According to GGA-PBEsol, a neutral O vacancy defect (site 3 of 3) in SnSi2O6 (C2) (pure-element reservoirs, 36-atom supercell) has a formation enthalpy of 3.54 eV.
At the r²SCAN+D4 level, a neutral Te-on-Hg antisite defect (site 2 of 2) in ZnCd2Hg3S3Te3 (Cm) (pure-element reservoirs, 36-atom supercell) (remark: doubtful: it includes the strain energy of another functional's geometry) shows a formation enthalpy of 1.82 eV.
At the GGA-PBE level, a neutral Si-on-C antisite defect in Ti5Si3C (P63/mcm) (pure-element reservoirs, 36-atom supercell) (remark: doubtful: it includes the strain energy of another functional's geometry) shows a formation enthalpy of 1.84 eV.
At the rev-vdW-DF2 level, a neutral Se vacancy defect (next to 3 W) in WTaSe4 (P-6m2) (pure-element reservoirs, 24-atom supercell) shows a formation enthalpy of 3.45 eV.
According to GGA-PBE, a neutral In-on-Ga antisite defect (site 2 of 2) in In2GaAlN4 (P3m1) (pure-element reservoirs, 48-atom supercell) (remark: doubtful: it includes the strain energy of another functional's geometry) has a formation enthalpy of 1.29 eV.
At the SevenNet-0 (machine-learned potential) level, a neutral In vacancy (site 1 of 3) in In5AlN6 (R3) (24-atom cell, from the pure elements) shows a formation enthalpy of 5.61 eV.
According to DFT-LDA, a neutral Ga-on-As antisite defect (site 3 of 3) in Ga6PAs3Sb2 (P1) (pure-element reservoirs, 24-atom supercell) (remark: doubtful: it includes the strain energy of another functional's geometry) has a formation enthalpy of 1.23 eV.
At the GGA-PBE level, a neutral S vacancy defect in manganese sulfide (I-4m2) (32-atom supercell at +2% equibiaxial strain parallel to (001), Mn-rich growth conditions) shows a formation enthalpy of 2.52 eV.
At the rSCAN level, a neutral Ti vacancy in Zr3TiC4 (Pm-3m) (32-atom cell, from the pure elements) (remark: doubtful: it includes the strain energy of another functional's geometry) shows a formation enthalpy of 8.26 eV.
At the DFT-LDA level, a neutral Zn vacancy defect (site 2 of 2) in 4H-zinc sulfide (S-rich limit, 32-atom supercell) (remark: doubtful: it includes the strain energy of another functional's geometry) shows a formation enthalpy of 2.37 eV.
At the GGA-PBEsol level, a neutral Ga vacancy defect (next to 8 Ga, 3 Nb and 1 V) in NbVGa6 (C2/m) (pure-element reservoirs, 24-atom supercell) shows a formation enthalpy of 1.48 eV.
At the r²SCAN+D3(BJ) level, a neutral Se vacancy defect (site 3 of 5) in ordered Sb2Se1.25S1.75 (Pm) (pure-element reservoirs, 40-atom supercell) shows a formation enthalpy of 1.60 eV.
According to DFT-LDA, a neutral Pd vacancy defect in Heusler LiPd2Ge (Fm-3m) (pure-element reservoirs, 32-atom supercell) (remark: doubtful: it includes the strain energy of another functional's geometry) has a formation enthalpy of 0.91 eV.
At the r²SCAN level, a neutral O vacancy defect (next to 2 Ir and 1 Rh) in RhIrO4 (Cmmm) (pure-element reservoirs, 24-atom supercell) (remark: doubtful: it includes the strain energy of another functional's geometry) shows a formation enthalpy of 3.37 eV.
At the GGA-PBE level, a neutral Rb vacancy defect in CsRbZrCl6 (F-43m) (pure-element reservoirs, 36-atom supercell) shows a formation enthalpy of 5.24 eV.
At the PBE+D3 level, a neutral O interstitial in Cs4I3Br (Im-3m) (32-atom cell, from the pure elements) (remark: doubtful: it includes the strain energy of another functional's geometry) shows a formation enthalpy of 0.27 eV.
At the PET-OMat-S (machine-learned potential) level, a neutral Se vacancy (site 1 of 3) in a sheet of Sb4SSe5 (20-atom cell, from the pure elements) shows a formation enthalpy of 1.70 eV.
According to r²SCAN+rVV10, a neutral Li vacancy defect (site 1 of 2) in Li2CuMoWO8 (P1) (pure-element reservoirs, 26-atom supercell) (remark: doubtful: it includes the strain energy of another functional's geometry) has a formation enthalpy of 5.03 eV.
At the PET-OMat-S+D3(BJ) (machine-learned potential) level, a neutral S vacancy (site 2 of 8) in HfSn3S8 (P1) (24-atom cell, from the pure elements) shows a formation enthalpy of 1.84 eV.
According to GGA-PBE, a neutral O vacancy defect (site 1 of 2) in ordered Ga1.5Al0.5O3 (R3) (pure-element reservoirs, 40-atom supercell) has a formation enthalpy of 4.62 eV.
At the r²SCAN+SOC level, a neutral Ta-on-vanadium antisite defect in Ta2VB6 (R-3m) (pure-element reservoirs, 36-atom supercell) (remark: doubtful: it includes the strain energy of another functional's geometry) shows a formation enthalpy of 0.18 eV.
According to r²SCAN, neutral interstitial Bi in sodium hexafluorobismuthate (Fm-3m) (pure-element reservoirs, 32-atom supercell) (remark: doubtful) has a formation enthalpy of -3.26 eV.
According to PET-OMat-S (machine-learned potential), a neutral Fe-on-Sn antisite defect in Fe3Sn (Fm-3m) (Sn-rich limit, 32-atom supercell) has a formation enthalpy of -0.40 eV.
At the PBE+D3(BJ) level, a neutral Zr vacancy defect (next to 6 Se) in Zr2Pt3S3Se7 (P3m1) (pure-element reservoirs, 45-atom supercell) shows a formation enthalpy of 6.95 eV.